First-principles data

scandium arsenate [Cmcm, no. 63]
functional: GAM
modulus of rigidity (Hill average): 48.92 GPa
Hill-averaged Young's modulus: 121.8 GPa
ω_max(Γ) of the simulation cell: 901.6 1/cm
ν_VRH: 0.244
longitudinal sound speed in the polycrystalline material: 6.166 km/s
transverse wave speed c_T in a polycrystalline solid: 3.586 km/s

InGaNSb [Pmn21], Si substituting for N, 1 in 8
functional: MACE-MPA-0 (machine-learned potential)
ΔE_sub: -0.09 eV